Computed values

Q: What does transition-state theory on rev-vdW-DF2//r2SCAN+rVV10 give for the reaction Ge-H* + MgCp2 → Ge-Mg(C5H5)* + CpH (ligand exchange on a hydrogen-ended surface) on Ge(100)-(2×1)-H with singly H-terminated dimer atoms (surface cell area 1.28 nm²) (remark: not checked against measurements)?
A: The log10 of the rate constant in s⁻¹ from the adsorbed state at 100 °C is 0.9, the log10 of the rate constant in s⁻¹ from the adsorbed state at 200 °C is 3.5, the log10 of the rate constant in s⁻¹ from the adsorbed state at 300 °C is 5.1 and the log10 of the rate constant in s⁻¹ from the adsorbed state at 400 °C is 6.3.